Measurements on SnNiTi (F-43m) find a thermal conductivity of 6.9 W/(m K) (half-Heusler, 298 K, cast, lattice part, electronic part subtracted by Wiedemann-Franz). GGA-PBEsol gives half-Heusler SnNiTi (#216) (temperature: 300, grain: 20) a lattice thermal conductivity κl parallel to c at T = 300 K from Boltzmann transport calculations with the PBEsol functional of 17.33 W/m·K.
GGA-PBEsol gives trigonal GaSiO3 (#162) (temperature: 300) a lattice thermal conductivity κl parallel to c at T = 300 K from Boltzmann transport calculations with the PBEsol functional of 26.90 W/m·K.
GGA-PBEsol gives Sr3Al3N5 (P-1) (temperature: 300) a lattice thermal conductivity κl parallel to c at T = 300 K from Boltzmann transport calculations with the PBEsol functional of 5.22 W/m·K.
GGA-PBEsol gives calcite LuBO3 (temperature: 300) a lattice thermal conductivity κl parallel to c at T = 300 K from Boltzmann transport calculations with the PBEsol functional of 7.99 W/m·K.
GGA-PBEsol predicts that wolframite-type MgMoO4 (P2/c) (temperature: 300, grain: 20) has a lattice thermal conductivity κl parallel to c at T = 300 K from Boltzmann transport calculations with the PBEsol functional of 8.65 W/m·K.
GGA-PBEsol predicts that Zn3BeO4 (I-42m) (temperature: 300) has a lattice thermal conductivity κl parallel to c at T = 300 K from Boltzmann transport calculations with the PBEsol functional of 20.48 W/m·K.
GGA-PBEsol predicts that Cd2ZnTe3 (Cc) (temperature: 300) has a lattice thermal conductivity κl parallel to c at T = 300 K from Boltzmann transport calculations with the PBEsol functional of 4.31 W/m·K.
GGA-PBEsol predicts that monoclinic Sr3P14 (#14) (temperature: 300) has a lattice thermal conductivity κl parallel to c at T = 300 K from Boltzmann transport calculations with the PBEsol functional of 0.79 W/m·K.
GGA-PBEsol gives monoclinic Ga4CaO7 (#15) (temperature: 300) a lattice thermal conductivity κl parallel to c at T = 300 K from Boltzmann transport calculations with the PBEsol functional of 7.31 W/m·K.
In the lab, Ga2O3 (C2/m) shows a thermal conductivity of 0.2 W/(cm K) (β). GGA-PBEsol predicts that beta-Ga2O3 (C2/m) (temperature: 300) has a lattice thermal conductivity κl parallel to c at T = 300 K from Boltzmann transport calculations with the PBEsol functional of 15.15 W/m·K.
GGA-PBEsol gives chalcopyrite MgSiAs2 (temperature: 300) a lattice thermal conductivity κl parallel to c at T = 300 K from Boltzmann transport calculations with the PBEsol functional of 10.82 W/m·K.
GGA-PBEsol gives tetragonal SnAl4Sb2Te (#121) (temperature: 300) a lattice thermal conductivity κl parallel to c at T = 300 K from Boltzmann transport calculations with the PBEsol functional of 18.26 W/m·K.
GGA-PBEsol predicts that scheelite-type ZrGeO4 (temperature: 300) has a lattice thermal conductivity κl parallel to c at T = 300 K from Boltzmann transport calculations with the PBEsol functional of 8.44 W/m·K.
GGA-PBEsol gives rhombohedral Ga10MgO16 (#160) (temperature: 300, grain: 20) a lattice thermal conductivity κl parallel to c at T = 300 K from Boltzmann transport calculations with the PBEsol functional of 12.41 W/m·K.
GGA-PBEsol predicts that orthorhombic TaBiO4 (temperature: 300) has a lattice thermal conductivity κl parallel to c at T = 300 K from Boltzmann transport calculations with the PBEsol functional of 2.65 W/m·K.
When MgSiN2 (Pna21) is measured, the thermal conductivity is 23 W/(m K) (ceramic, 300 K). GGA-PBEsol gives β-NaFeO2-type MgSiN2 (temperature: 300, grain: 1000) a lattice thermal conductivity κl parallel to c at T = 300 K from Boltzmann transport calculations with the PBEsol functional of 54.36 W/m·K.
GGA-PBEsol predicts that Zn2Si2SbAs3 (C2) (temperature: 300) has a lattice thermal conductivity κl parallel to c at T = 300 K from Boltzmann transport calculations with the PBEsol functional of 15.02 W/m·K.
GGA-PBEsol predicts that hexagonal Bi2Si3O9 (#176) (temperature: 300) has a lattice thermal conductivity κl parallel to c at T = 300 K from Boltzmann transport calculations with the PBEsol functional of 2.25 W/m·K.
GGA-PBEsol gives orthorhombic Rh2BeO4 (#62) (temperature: 300) a lattice thermal conductivity κl parallel to c at T = 300 K from Boltzmann transport calculations with the PBEsol functional of 62.71 W/m·K.
GGA-PBEsol gives tetragonal AlAg2BS4 (#82) (temperature: 300) a lattice thermal conductivity κl parallel to c at T = 300 K from Boltzmann transport calculations with the PBEsol functional of 1.13 W/m·K.
GGA-PBEsol gives rhombohedral ordered Mg0.8Zn0.2Se (#160) (temperature: 300) a lattice thermal conductivity κl parallel to c at T = 300 K from Boltzmann transport calculations with the PBEsol functional of 8.65 W/m·K.
GGA-PBEsol predicts that kesterite-type ZnCu2SiTe4 (temperature: 300, grain: 50) has a lattice thermal conductivity κl parallel to c at T = 300 K from Boltzmann transport calculations with the PBEsol functional of 8.08 W/m·K.
GGA-PBEsol gives sulvanite-type VCu3Te4 (temperature: 300) a lattice thermal conductivity κl parallel to c at T = 300 K from Boltzmann transport calculations with the PBEsol functional of 6.09 W/m·K.
GGA-PBEsol predicts that tetragonal Cd2HgMgSe4 (#121) (temperature: 300) has a lattice thermal conductivity κl parallel to c at T = 300 K from Boltzmann transport calculations with the PBEsol functional of 1.76 W/m·K.
GGA-PBEsol gives BaLa2ZnO5 (I4/mcm) (temperature: 300) a lattice thermal conductivity κl parallel to c at T = 300 K from Boltzmann transport calculations with the PBEsol functional of 2.43 W/m·K.
GGA-PBEsol gives wurtzite-derived Mg2PN3 (temperature: 300) a lattice thermal conductivity κl parallel to c at T = 300 K from Boltzmann transport calculations with the PBEsol functional of 29.59 W/m·K.
GGA-PBEsol gives pseudowollastonite-type SrGeO3 (C2/c) (temperature: 300) a lattice thermal conductivity κl parallel to c at T = 300 K from Boltzmann transport calculations with the PBEsol functional of 2.18 W/m·K.
GGA-PBEsol predicts that orthorhombic InS (#58) (temperature: 300) has a lattice thermal conductivity κl parallel to c at T = 300 K from Boltzmann transport calculations with the PBEsol functional of 5.88 W/m·K.
GGA-PBEsol predicts that Al2BiSb (I-42d) (temperature: 300) has a lattice thermal conductivity κl parallel to c at T = 300 K from Boltzmann transport calculations with the PBEsol functional of 11.32 W/m·K.
GGA-PBEsol predicts that tetragonal Zn2SiS4 (#121) (temperature: 300) has a lattice thermal conductivity κl parallel to c at T = 300 K from Boltzmann transport calculations with the PBEsol functional of 14.56 W/m·K.
GGA-PBEsol gives rhombohedral LuRbO2 (#166) (temperature: 300) a lattice thermal conductivity κl parallel to c at T = 300 K from Boltzmann transport calculations with the PBEsol functional of 4.47 W/m·K.
GGA-PBEsol gives Sr3Al3Ge2SbO14 (P321) (temperature: 300) a lattice thermal conductivity κl parallel to c at T = 300 K from Boltzmann transport calculations with the PBEsol functional of 2.53 W/m·K.